compound  symmetry  method  result  experiment
Ni  Fm-3m  SevenNet-0 (machine-learned potential)  arithmetic mean of the Voigt and Reuss shear moduli 83.35 GPa; Young's modulus E in the Hill approximation 222.6 GPa; elastic stiffness constant C11 292.3 GPa; elastic stiffness constant C12 191.7 GPa; elastic stiffness constant C44 116.9 GPa; Poisson's ratio (Hill) 0.335  shear modulus 77 GPa (approximate), Young's modulus 200 GPa (fcc, 298 K), C11 247 GPa (cubic, single crystal, 298 K), C12 151 GPa, C44 124.7 GPa (cubic, single crystal, 298 K), Poisson's ratio 0.31 (fcc, 298 K)
ordered Ta₁.₆Nb₀.₄C  C2/m  PET-OMat-S (machine-learned potential)  arithmetic mean of the Voigt and Reuss shear moduli 109.3 GPa; Young's modulus E in the Hill approximation 282.6 GPa  -
CoPdNi2  Pmm2  EAM (force field)  arithmetic mean of the Voigt and Reuss shear moduli 53.24 GPa; Young's modulus E in the Hill approximation 143.2 GPa; Poisson's ratio (Hill) 0.345; longitudinal sound velocity vl (polycrystalline) 4.829 km/s; transverse wave speed cT in a polycrystalline solid 2.348 km/s; Debye characteristic temperature from elastic data 341.6 K  -
ordered InSb₀.₈As₀.₂  R3m  PET-MAD-S 1.6 (machine-learned potential)  arithmetic mean of the Voigt and Reuss shear moduli 21.70 GPa; Young's modulus E in the Hill approximation 56.21 GPa; elastic stiffness constant C11 79.07 GPa; elastic stiffness constant C12 30.51 GPa; elastic stiffness constant C13 26.70 GPa; elastic stiffness constant C33 85.87 GPa  -
ordered In₀.₆Al₀.₂Ga₀.₂N  Cm  MACE-MPA-0 (machine-learned potential)  arithmetic mean of the Voigt and Reuss shear moduli 58.05 GPa; Young's modulus E in the Hill approximation 150.8 GPa  -
gallium germanide (GaGe)  F-43m  MACE-MPA-0 (machine-learned potential)  arithmetic mean of the Voigt and Reuss shear moduli 9.36 GPa; Young's modulus E in the Hill approximation 26.13 GPa; elastic stiffness constant C11 47.84 GPa; elastic stiffness constant C12 38.49 GPa; elastic stiffness constant C44 14.87 GPa  -
Pb2CaI6  P3m1  SevenNet-l3i5+D3(BJ) (machine-learned potential)  arithmetic mean of the Voigt and Reuss shear moduli 5.64 GPa; Young's modulus E in the Hill approximation 14.72 GPa; elastic stiffness constant C11 23.53 GPa; elastic stiffness constant C12 9.53 GPa; elastic stiffness constant C13 7.84 GPa; elastic stiffness constant C33 17.38 GPa  -
titanium ruthenium iron oxide (Ti₂RuFeO₆)  R3  CHGNet 0.3.0 (machine-learned potential)  arithmetic mean of the Voigt and Reuss shear moduli 22.42 GPa; Young's modulus E in the Hill approximation 63.90 GPa; elastic stiffness constant C11 202.9 GPa; elastic stiffness constant C12 131.0 GPa; elastic stiffness constant C13 124.2 GPa; elastic stiffness constant C33 146.3 GPa  -
intermetallic NiRhCuAl  F-43m  MACE-MPA-0 (machine-learned potential)  arithmetic mean of the Voigt and Reuss shear moduli 30.48 GPa; Young's modulus E in the Hill approximation 86.12 GPa; elastic stiffness constant C11 166.1 GPa; elastic stiffness constant C12 164.0 GPa; elastic stiffness constant C44 96.60 GPa; Poisson's ratio (Hill) 0.413  -
cobalt zinc oxide (CoZnO₂)  P3m1  PET-OMat-S (machine-learned potential)  arithmetic mean of the Voigt and Reuss shear moduli 33.34 GPa; Young's modulus E in the Hill approximation 92.30 GPa; elastic stiffness constant C11 182.9 GPa; elastic stiffness constant C12 122.6 GPa; elastic stiffness constant C13 97.73 GPa; elastic stiffness constant C33 193.6 GPa  -
B₂SbAs  P-4m2  SevenNet-0 (machine-learned potential)  arithmetic mean of the Voigt and Reuss shear moduli 50.87 GPa; Young's modulus E in the Hill approximation 134.0 GPa; elastic stiffness constant C11 204.0 GPa; elastic stiffness constant C12 64.41 GPa; elastic stiffness constant C13 98.37 GPa; elastic stiffness constant C33 169.0 GPa  -
intermetallic TiWCo₆  P4/mmm  MACE-MPA-0 (machine-learned potential)  arithmetic mean of the Voigt and Reuss shear moduli 126.5 GPa; Young's modulus E in the Hill approximation 318.3 GPa; elastic stiffness constant C11 349.3 GPa; elastic stiffness constant C12 159.4 GPa; elastic stiffness constant C13 156.6 GPa; elastic stiffness constant C33 332.9 GPa  -